Calculated properties

Al2Mo (P-3m1) | RPBE | lowest optical-branch frequency at the BZ center (negative for an imaginary mode): 50.79 cm^-1
2H-Si₀.₅Ge₀.₅, +0.8% biaxial strain in the (10-10) plane | Tersoff (force field) | lowest optical-branch frequency at the BZ center (negative for an imaginary mode): 126.5 cm^-1
Ir (Fd3̄m) | CHGNet 0.3.0 (machine-learned potential) | lowest optical-branch frequency at the BZ center (negative for an imaginary mode): -92.48 cm^-1
AlBNAs (P6̄m2), at 4.5 GPa | PET-OMAD-S+D3(BJ) (machine-learned potential) | lowest optical-branch frequency at the BZ center (negative for an imaginary mode): -213.7 cm^-1
AgFeC₂O₆ (R3̄), -3% uniaxial strain along [0001], other dimensions held | GGA-PBE (remark: not the ground state) | lowest optical-branch frequency at the BZ center (negative for an imaginary mode): 104.2 cm^-1
GaAlNP (P3m1), at 6 GPa | PET-OMat-S (machine-learned potential) | lowest optical-branch frequency at the BZ center (negative for an imaginary mode): 61.48 cm^-1
RbLiSO₄ (P6₃) | MACE-MPA-0 (machine-learned potential) | lowest optical-branch frequency at the BZ center (negative for an imaginary mode): 63.77 cm^-1
KNa₄AgSb₂ (R3̄m) | SevenNet-0+D3(BJ) (machine-learned potential) | lowest optical-branch frequency at the BZ center (negative for an imaginary mode): 36.41 cm^-1
hexagonal WC (P6̄m2) | r²SCAN | lowest optical-branch frequency at the BZ center (negative for an imaginary mode): 568.8 cm^-1
InGaAlP₃ (P3m1) | LDA | lowest optical-branch frequency at the BZ center (negative for an imaginary mode): 59.97 cm^-1
BaGa₂H₂ (P3̄m1), +3% uniaxial strain along [0001], other dimensions held | PET-MAD-S 1.6 (machine-learned potential) | lowest optical-branch frequency at the BZ center (negative for an imaginary mode): 92.74 cm^-1
TiWO5 (Amm2) | PET-MAD-S 1.6 (machine-learned potential) | lowest optical-branch frequency at the BZ center (negative for an imaginary mode): -386.3 cm^-1
ScCu2 (P6/mmm), at 3 GPa | r²SCAN | lowest optical-branch frequency at the BZ center (negative for an imaginary mode): 116.6 cm^-1
Na2CaSiO4 (I-42m) | SevenNet-0 (machine-learned potential) | lowest optical-branch frequency at the BZ center (negative for an imaginary mode): 93.52 cm^-1
α-LiAlO₂ (R3̄m) | SevenNet-0 (machine-learned potential) | lowest optical-branch frequency at the BZ center (negative for an imaginary mode): 226.9 cm^-1
ordered Hf₀.₅Zr₀.₅O₂ (P4̄m2), +1.5% biaxial strain in the (001) plane, other dimensions held | PET-OMat-S (machine-learned potential) | lowest optical-branch frequency at the BZ center (negative for an imaginary mode): 25.64 cm^-1
ordered Ge₀.₅Si₀.₅O₂ (Cmmm), on the lattice of HfSiO4 | GGA-PBE | lowest optical-branch frequency at the BZ center (negative for an imaginary mode): 58.56 cm^-1
TiW4 (R-3m) | GGA-PBE | lowest optical-branch frequency at the BZ center (negative for an imaginary mode): 154.7 cm^-1
MgZnSn₂O₆ (R3) | GGA-PBE | lowest optical-branch frequency at the BZ center (negative for an imaginary mode): 114.0 cm^-1
AgSi₃ (P6₃/mmc) | MACE-MPA-0 (machine-learned potential) | lowest optical-branch frequency at the BZ center (negative for an imaginary mode): -58.68 cm^-1
ordered TiSi₀.₇₅Ge₀.₂₅ (P2/m) | PET-MAD-S 1.6 (machine-learned potential) | lowest optical-branch frequency at the BZ center (negative for an imaginary mode): 62.80 cm^-1
TiSnSi₂O₈ (Immm) | rigid-ion Morse (force field) | lowest optical-branch frequency at the BZ center (negative for an imaginary mode): -172.7 cm^-1
CuZnO₂ (P3m1) | SevenNet-l3i5 (machine-learned potential) | lowest optical-branch frequency at the BZ center (negative for an imaginary mode): 64.55 cm^-1
SnGe₂O₆ (C2/c) | r²SCAN | lowest optical-branch frequency at the BZ center (negative for an imaginary mode): 71.64 cm^-1
SrCaNb₂O₆ (P4/mmm) | SevenNet-l3i5 (machine-learned potential) | lowest optical-branch frequency at the BZ center (negative for an imaginary mode): -140.0 cm^-1
Mn₂Fe₃ (Fmmm) | MEAM (force field) | lowest optical-branch frequency at the BZ center (negative for an imaginary mode): 59.21 cm^-1
ordered Ge₀.₅Si₂.₅N₄ (Pm), -1.5% uniaxial strain along [010] | PET-MAD-S 1.6 (machine-learned potential) | lowest optical-branch frequency at the BZ center (negative for an imaginary mode): 159.1 cm^-1
AcN (P63mc), +1.5% biaxial strain in the (0001) plane, other dimensions held | GGA-PBEsol | lowest optical-branch frequency at the BZ center (negative for an imaginary mode): 65.52 cm^-1
ordered In₀.₂₅Ga₀.₇₅N (P4̄m2), +2.4% biaxial strain in the (001) plane, other dimensions held | SevenNet-l3i5 (machine-learned potential) | lowest optical-branch frequency at the BZ center (negative for an imaginary mode): 109.4 cm^-1
GaAl₂PAs₂ (I4̄m2), +1% biaxial strain in the (001) plane | PBE+D3(BJ) | lowest optical-branch frequency at the BZ center (negative for an imaginary mode): 79.70 cm^-1
CoCu₂ (Fm3̄m) | SevenNet-0 (machine-learned potential) | lowest optical-branch frequency at the BZ center (negative for an imaginary mode): 176.9 cm^-1
NbZn₂ (Fd3̄m) | PET-MAD-S 1.6 (machine-learned potential) | lowest optical-branch frequency at the BZ center (negative for an imaginary mode): 101.0 cm^-1